First-principles data

## SnSeTe (P63mc), on the lattice of MoSeTe
r²SCAN results
density of states within about 0.2 eV of the Fermi level: 0.573 states/eV per atom

## Mo2Se3Te (P-3m1), P-3m1 chemical order, 24% hetero-pairs
PET-OMat-S+D3(BJ) (machine-learned potential) results
bulk modulus: 52 GPa

## CdMnTe2 (Cm)
CHGNet 0.3.0 (machine-learned potential) results
volume: 34.2 Å³/atom

## TaNb2C3 (Immm)
GGA-PBE results
volume: 11.3 Å³/atom

## HfTi3O8 (Cm), -1% biaxial strain in the (100) plane
PET-OMAD-S (machine-learned potential) results
remark: doubtful
volume: 12.4 Å³/atom

## NiCu2 (C2/m)
GGA-PBEsol results
volume: 10.9 Å³/atom

## Ru2Si (P-62m), at 5 GPa
LDA results
density of states within about 0.2 eV of the Fermi level: 0.727 states/eV per atom

## barium aluminum niobate (Fm-3m)
RPBE results
transverse speed of sound in a polycrystal: 3.860 km/s
elastic Debye temperature: 538.1 K